## tetragonal HfGaS [P4/nmm, #129]
r2SCAN meta-GGA results
resistivity at 300 K: 23.4 μΩ cm

## orthorhombic Ta2NbN3 [Ima2, #46]
DFT (PBEsol) results
resistivity at 300 K: 11.5 μΩ cm

## V5In [Cmmm]
DFT (PBEsol) results
resistivity at 300 K: 46.5 μΩ cm

## orthorhombic WIr2 [Cmcm, #63]
r2SCAN meta-GGA results
resistivity at 300 K: 21.6 μΩ cm

## orthorhombic HfTaW4 [Cmmm, #65]
r2SCAN meta-GGA results
resistivity at 300 K: 9.4 μΩ cm

## tetragonal YCuP2 [I-4m2, #119]
r2SCAN meta-GGA results
resistivity at 300 K: 87.0 μΩ cm

## trigonal Au5Cu [P-3m1, #164]
r2SCAN meta-GGA results
resistivity at 300 K: 3.6 μΩ cm

## cubic BaSrMg [F-43m, #216], cell parameters taken from BaSrIn
DFT (PBEsol) results
remark: doubtful: two programs disagree under PBEsol
resistivity at 300 K: 83.8 μΩ cm

## HfRhP [P-62m]
DFT (PBEsol) results
remark: doubtful
resistivity at 300 K: 131.2 μΩ cm

## tetragonal Hf2TaCN2 [I4/mmm, #139]
r2SCAN meta-GGA results
resistivity at 300 K: 21.2 μΩ cm

## NbMo3 [Fm-3m]
r2SCAN meta-GGA results
resistivity at 300 K: 5.8 μΩ cm

## L12 PtPd3
r2SCAN meta-GGA results
resistivity at 300 K: 10.8 μΩ cm

## tetragonal Y2ScCu [P4mm, #99]
r2SCAN meta-GGA results
remark: doubtful
resistivity at 300 K: 122.6 μΩ cm

## rhombohedral Ca2Cu3Si [R-3m, #166]
DFT (PBEsol) results
resistivity at 300 K: 18.8 μΩ cm

## cubic Ta3Ru [Pm-3n, #223]
DFT (PBEsol) results
resistivity at 300 K: 22.6 μΩ cm

## tetragonal PtLiZn [I4mm, #107], cell parameters taken from PtAuZn
DFT (PBEsol) results
resistivity at 300 K: 10.5 μΩ cm

## Hf2CS [R-3m], on the lattice of Hf2CSe
DFT (PBEsol) results
resistivity at 300 K: 46.7 μΩ cm

## monoclinic Nb2Ru2CN [Pm, #6]
DFT (PBEsol) results
resistivity at 300 K: 72.5 μΩ cm

## orthorhombic ZrAgInAl [Pmmm, #47], cell parameters taken from ZrZnInAl
DFT (PBEsol) results
resistivity at 300 K: 12.6 μΩ cm

## tetragonal Zr3MoAu2 [P4/mmm, #123]
DFT (PBEsol) results
resistivity at 300 K: 56.0 μΩ cm

## orthorhombic Nb3In [Cmmm, #65]
DFT (PBEsol) results
resistivity at 300 K: 26.4 μΩ cm

## hexagonal NbCu2 [P6/mmm, #191]
DFT (PBEsol) results
resistivity at 300 K: 9.1 μΩ cm

## monoclinic Nb2TaMo [C2/m, #12], cell parameters taken from Nb2WMo
r2SCAN meta-GGA results
resistivity at 300 K: 12.6 μΩ cm

## tetragonal ordered TaGe0.5Si1.5 [P4/nmm, #129]
DFT (PBEsol) results
resistivity at 300 K: 10.3 μΩ cm
expt.: TaGe0.5Si1.5 (alloy, P6222): resistivity = 73 μΩ cm (298 K)

## trigonal Ta3MoSi2C2 [P3m1, #156], cell parameters taken from Ta3MoGa2C2
DFT (PBEsol) results
resistivity at 300 K: 41.9 μΩ cm

## orthorhombic Sr2CuGa3 [Pmm2, #25]
DFT (PBEsol) results
resistivity at 300 K: 38.7 μΩ cm

## tetragonal SrPd2P2 [I4/mmm, #139]
r2SCAN meta-GGA results
resistivity at 300 K: 23.6 μΩ cm

## trigonal PtAg [P-3m1, #164], cell parameters taken from AuAg
r2SCAN meta-GGA results
resistivity at 300 K: 15.3 μΩ cm

## tetragonal ordered Ta0.25Nb0.75 [P4/nmm, #129]
r2SCAN meta-GGA results
resistivity at 300 K: 22.2 μΩ cm

## Ti2TaNbRu4 [P4/mmm]
r2SCAN meta-GGA results
resistivity at 300 K: 49.3 μΩ cm

## tetragonal CaMgAu2Si [I-4m2, #119]
r2SCAN meta-GGA results
resistivity at 300 K: 29.5 μΩ cm

## BaGaSi [P-6m2], on the lattice of BaCuSi
DFT (PBEsol) results
resistivity at 300 K: 94.9 μΩ cm